Zn2Au2LaCd (P-3m1), +2.25% axial strain in the [11-20] direction; DFT-PBEsol; density of states within about 0.2 eV of the Fermi level: 0.541 states/eV per atom; energy relative to the unstrained cell: 3.311 meV/atom; uniaxial stress, positive in tension: 2.156 GPa
LiLaCaSSe2 (Cmcm); GAM; volume: 26.0 Å³ per atom
C2H6Cl2STe (P21); r2SCAN+D3(BJ); calculated smallest direct gap: 2.627 eV
Al5RhRu5Nb (I-4m2); SevenNet-l3i5 (machine-learned potential) (remark: without LO-TO splitting); top optical phonon: 345 cm⁻¹
Pu2O2S (P-3m1), +1.6% axial strain in the [0001] direction; DFT-r2SCAN (remark: without LO-TO splitting); top optical phonon: 400 cm⁻¹
SrBaSb2O6 (Cm); DFT-r2SCAN; median energy of the optical transitions: 6.165 eV
Zn3Hg2SeTe4 (R3m); Stillinger-Weber (force field); elastic constant C44: 17.25 GPa; Poisson's ratio (Hill average): 0.340; longitudinal speed of sound in a polycrystal: 3.282 km/s; transverse speed of sound in a polycrystal: 1.618 km/s; elastic Debye temperature: 175.8 K
BiAuCs2 (Cmcm); TASK; hole mass (harmonic mean over directions): 1.696 m_e
La2MgSiO6 (R-3); evGW0@PBEsol; calculated band gap: 6.45 eV
CdZn4S2Se3 (Imm2), -1% biaxial strain in the (100) plane; PBEsol+D3(BJ); hole mass (harmonic mean over directions): 0.294 m_e; energy relative to the unstrained cell: 1.540 meV/atom; mean in-plane stress, positive in tension: -1.177 GPa
MoNb4Si3C8 (P3m1), biaxially strained by +1.6% in the (0001) plane; DFT-r2SCAN (remark: doubtful: the average over energy may be far from the value at the Fermi level itself, and can even change the other way); density of states within about 0.4 eV of the Fermi level: 0.440 states/eV per atom
TiSiC2 (Pmc21); MS1 (remark: doubtful: it includes the strain energy of another functional's geometry); energy of formation: -0.12 eV per atom
Eu3ScPt4 (P4/mmm); DFT-PBEsol; bulk modulus: 99 GPa
Al3Ga5Sb6As2 (Cm); PET-OMat-S (machine-learned potential); bulk modulus: 49 GPa
Hg5BeS4Te2 (P3m1); DFT-PBEsol; volume: 26.3 Å³ per atom
Ba2Ru2AsPF2 (Imma), +4.5% shear strain between [100] and [001]; DFT-PBEsol; calculated band gap: 0.00 eV